First-principles data

monoclinic HfO2, La_Hf–C_O complex, 3-fold Hf-coordinated O site, mean distance 2.08 Å, total magnetic moment 1 μB for q = +2 and 2 μB for q = +1, metastable configuration for q = +2
functional: HISS
remark: it has rearranged away from the named sites; one charge is never the lowest (negative U); such values missed their lab check
emission width at 0 K (electron capture at charge +2): 0.61 eV